amorphous SiO₂ with a methylated surface, used as a model of SiOCH, having 2.8 Si-CH₃ and 1.4 OH per square nanometer, reaction O-[C6H15Si]* + Ru(EtCp)2 → O-Ru(EtCp)* + [C6H15Si]EtCp (Ru(EtCp)2 = bis(ethylcyclopentadienyl)ruthenium) at a full inhibitor layer of (tert-butyl)(dimethylamino)dimethylsilane (bound by SiMe2(tBu)(NMe2) + H* → SiC6H15* + C2H7N; 0.7 per nm²), 1.45 nm² supercell by ωB97M-V//r²SCAN+rVV10 (remark: not checked against measurements; a structure isn't fully relaxed; from a constrained structure, not a true saddle; one patch of a glass that a learned potential made; the slab may have a lower form) => ETS − E(separated reactants) 2.46 eV, transition-state energy relative to the adsorbed state 3.39 eV
clean ruthenium (0001) surface, reaction RuO4 → RuO3* + O* at a full inhibitor layer of butyl(dimethylamino)dimethylsilane (bound by SiMe2(nBu)(NMe2) → SiC8H20N* + ½ H2; 1.9 per nm²), 1.57 nm² supercell by rev-vdW-DF2//r²SCAN+rVV10 (remark: not checked against measurements; an unconfirmed saddle; the inhibitors move aside, over an unknown barrier) => ETS − E(separated reactants) -3.93 eV, transition-state energy difference between the inhibited and uninhibited surfaces (inhibited − uninhibited, each at its best site) 0.60 eV